First-principles data

When orthorhombic YPd (space group Cmcm, no. 63) (on the lattice of YCu) is calculated with GGA-PBEsol, the average distance from each atom to its closest neighbor is 2.806 Å and the avg. NN distance at the Pd site (9 neighbors) is 2.891 Å. When tetragonal Hf5Te4 (space group I4/m, no. 87) (+4.5% shear strain between [001] and [100]) is calculated with r²SCAN, the average distance from each atom to its closest neighbor is 2.903 Å, the d_min(Hf–first shell) is 2.878 Å and the longest Hf–neighbour distance in the first coordination sphere is 3.786 Å. We ran r²SCAN on orthorhombic LuCuO3 (space group Pbcm, no. 57) (+2.25% shear strain between [010] and [001]) and found that its average distance from each atom to its closest neighbor is 1.905 Å, its d_min(Lu–first shell) is 2.244 Å and its longest Lu–neighbour distance in the first coordination sphere is 2.472 Å. When orthorhombic AuSi2 (space group Pbca, no. 61) (+4.5% shear strain between [100] and [001]) is calculated with r²SCAN, the average distance from each atom to its closest neighbor is 2.391 Å, the d_min(Au–first shell) is 2.467 Å and the longest Au–neighbour distance in the first coordination sphere is 2.593 Å. We ran rVV10 on SeO4 (space group C2/c) (remark: not the ground state; doubtful) and found that its average distance from each atom to its closest neighbor is 1.702 Å and its unit-cell edge length b is 5.634 Å. We ran GGA-PBEsol on FeCSi (space group C2/m) (on the lattice of FeBSi) and found that its average distance from each atom to its closest neighbor is 1.902 Å and its mean radius of the first coordination shell around the carbon site is 1.507 Å. We ran r²SCAN on tetragonal BeNa2GeO4 (space group I-4, no. 82) (on the lattice of BeAg2GeO4) and found that its average distance from each atom to its closest neighbor is 1.857 Å and its avg. NN distance at the Na site (4 neighbors) is 2.360 Å. We ran r²SCAN on trigonal In3Ga2BP6 (space group P3m1, no. 156) (on the lattice of In3Ga2BAs6) and found that its average distance from each atom to its closest neighbor is 2.408 Å and its mean radius of the first coordination shell around the phosphorus site is 2.498 Å. We ran r²SCAN on orthorhombic HfCoSi (space group Pnma, no. 62) (+2.4% biaxial strain in the (001) plane, other dimensions held) and found that its average distance from each atom to its closest neighbor is 2.473 Å, its d_min(Hf–first shell) is 2.715 Å and its longest Hf–neighbour distance in the first coordination sphere is 3.390 Å. We ran r²SCAN on monoclinic AgCNS (+3% uniaxial strain along [100], other dimensions held) and found that its average distance from each atom to its closest neighbor is 1.527 Å, its d_min(S–first shell) is 1.640 Å and its longest S–neighbour distance in the first coordination sphere is 1.640 Å. We ran r²SCAN on Ca2MgHg4Ga3 (space group P-4m2) (on the lattice of Ca2MgAu4Ga3) and found that its average distance from each atom to its closest neighbor is 2.696 Å and its mean radius of the first coordination shell around the mercury site is 2.623 Å. When orthorhombic FeCoNi2 (space group Pmm2, no. 25) (+0.75% shear strain between [001] and [100]) is calculated with GGA-PBEsol, the average distance from each atom to its closest neighbor is 2.444 Å, the d_min(Co–first shell) is 2.436 Å and the longest Co–neighbour distance in the first coordination sphere is 2.477 Å. We ran GGA-PBEsol on tetragonal MnFe2Pt2Pd5 (space group P4mm, no. 99) (-2.4% biaxial strain in the (001) plane, other dimensions held) and found that its average distance from each atom to its closest neighbor is 2.603 Å, its d_min(Fe–first shell) is 2.572 Å and its longest Fe–neighbour distance in the first coordination sphere is 2.671 Å. When TaMoRuRh5 (space group Pmm2) (on the lattice of TaMoRuCo5) is calculated with r²SCAN, the average distance from each atom to its closest neighbor is 2.545 Å and the avg. NN distance at the Rh site (12 neighbors) is 2.568 Å. We ran r²SCAN on monoclinic TiSi2O6 (space group C2, no. 5) (+3.6% shear strain between [001] and [010]) and found that its average distance from each atom to its closest neighbor is 1.640 Å, its d_min(Si–first shell) is 1.616 Å and its longest Si–neighbour distance in the first coordination sphere is 1.625 Å. When Pb2CoTeO6 (space group R-3) (+3.6% uniaxial strain along [0001], other dimensions held) is calculated with HSE, the average distance from each atom to its closest neighbor is 2.086 Å, the d_min(Te–first shell) is 1.932 Å and the longest Te–neighbour distance in the first coordination sphere is 1.932 Å.